Calculated properties

We ran r2SCAN on the (001) Sn4CuPd3Sr2 surface (space group P-4m2, no. 115) (outermost layer a half-occupied layer of Sr, subsurface Pd) and found that its electron work function is 2.37 eV. We ran r2SCAN on the (101) CoMn3 surface (space group I4/mmm, no. 139) (outermost layer Mn, subsurface Co, Mn and Co) and found that its electron work function is 3.74 eV. When the (001) surface of Sc3Pt2Au (space group P4/mmm) (ending in half a plane of Au over Sc) is calculated with r2SCAN, the electron work function is 4.30 eV. When the (310) Co5Ti3B2 surface (space group P4/mbm, no. 127) (outermost layer Ti2Co2B2, subsurface Ti) is calculated with r2SCAN, the electron work function is 4.22 eV. We ran r2SCAN on the (10-11) IrBa2O6 surface (space group P63mc, no. 186) (outermost layer Ba, subsurface 3 O) and found that its electron work function is 4.56 eV. When the (101) face of dihafnium silicide (Hf2Si) (space group I4/mcm, no. 140) (outermost layer Hf, subsurface Si) is calculated with r2SCAN, the electron work function is 3.40 eV. We ran r2SCAN on the (101) Cu4Ge surface (space group I4/m, no. 87) (outermost layer Cu, subsurface Cu and Ge) and found that its electron work function is 4.36 eV. When the (100) face of cobalt(II,III) sulfide (Co3S4) (space group Fd-3m, no. 227) (outermost layer 2 S, subsurface 2 Co) is calculated with r2SCAN, the electron work function is 5.57 eV. When the (100) Ga2MgSc surface (space group P4/mmm, no. 123) (outermost layer MgGa, subsurface ScGa) is calculated with r2SCAN, the electron work function is 3.73 eV. When the (010) Ga2Zn2Cu5 surface (space group C2/m, no. 12) (outermost layer Ga2Zn2Cu5, subsurface Ga2Zn2Cu5) is calculated with r2SCAN, the electron work function is 4.70 eV. We ran r2SCAN on the (10-10) surface of SrPt3Al2 (space group P6/mmm) (ending in Al over 2 Pt) and found that its electron work function is 4.25 eV. We ran r2SCAN on the (001) surface of IrSbS (space group Pca21) (ending in S over Ir) and found that its electron work function is 4.80 eV. We ran r2SCAN on the (001) surface of tetragonal BaNi2As2 (space group I4/mmm) (ending in half a plane of Ba over As) and found that its electron work function is 1.21 eV. When the (110) surface of CuZr2S4 (space group Fd-3m) (ending in half a plane of ZrS2 over CuZrS2) is calculated with r2SCAN, the electron work function is 3.95 eV. We ran r2SCAN on the (100) surface of YHfRu2 (space group P4/mmm) (ending in 2 Ru over YHf) and found that its electron work function is 4.15 eV. We ran r2SCAN+rVV10 on the (001) Cu2EuKTe4 surface (space group P4mm, no. 99) (outermost layer a half-occupied layer of K, subsurface 2 Te) and found that its electron work function is 1.45 eV. We ran r2SCAN on the (10-11) Al3NiCa2 surface (space group P63/mmc, no. 194) (outermost layer a half-occupied layer of Ni, subsurface Al) and found that its electron work function is 3.02 eV. We ran r2SCAN on the (0001) Nb2CS MAX phase surface (space group P63/mmc, no. 194) (outermost layer a half-occupied layer of S, subsurface Nb) and found that its electron work function is 5.18 eV. We ran r2SCAN on the (111) antiperovskite PdMn3N surface (space group Pm-3m, no. 221) (outermost layer a half-occupied layer of N, subsurface Mn3Pd) and found that its electron work function is 4.76 eV. We ran r2SCAN on the (100) Th3P4-type Nd3S4 surface (outermost layer 2 S, subsurface 2 Nd) and found that its electron work function is 3.01 eV. We ran r2SCAN on the (111) surface of YCo2Al10 (space group Cmcm) (ending in 2 Al over Al) and found that its electron work function is 4.32 eV. We ran r2SCAN on the (001) RhBi2CaO6 surface (space group P21/c, no. 14) (outermost layer BiO, subsurface BiO) and found that its electron work function is 4.27 eV. We ran r2SCAN on the (101) Au3LaSi surface (space group I4mm, no. 107) (outermost layer a half-occupied layer of La, subsurface Au) and found that its electron work function is 3.20 eV. We ran r2SCAN+rVV10 on the (0001) Bi3Te4 surface (space group R-3m, no. 166) (outermost layer Te, subsurface Bi) and found that its electron work function is 4.43 eV. When the (010) Zn2PtSc surface (space group Pmmn, no. 59) (outermost layer ScPt, subsurface Zn) is calculated with r2SCAN, the electron work function is 3.22 eV. We ran r2SCAN on the (110) surface of Nb5Mn4P4 (space group I4/m) (ending in half a plane of P over NbMnP) and found that its electron work function is 4.20 eV. We ran r2SCAN on the (10-11) surface of Li2AgGe (space group R-3m) (ending in Li over Ag and Ge) and found that its electron work function is 3.59 eV. When the (10-10) Cr6UP4 surface (space group P-6m2, no. 187) (outermost layer 2 P, subsurface Cr) is calculated with r2SCAN, the electron work function is 4.91 eV. When the (100) surface of Ca2MnPt3Ge4 (space group P-4m2) (ending in CaPt2Ge2 over CaMnPtGe2) is calculated with r2SCAN, the electron work function is 4.07 eV. We ran r2SCAN on the (001) HfGeS surface (space group P4/nmm, no. 129) (outermost layer S, subsurface Hf) and found that its electron work function is 4.55 eV. We ran r2SCAN on the (001) Os2ThB2 surface (space group Fddd, no. 70) (outermost layer Os, subsurface ThB2) and found that its electron work function is 3.46 eV. We ran r2SCAN on the (011) TiAsSe surface (space group Immm, no. 71) (outermost layer Se, subsurface As) and found that its electron work function is 5.13 eV.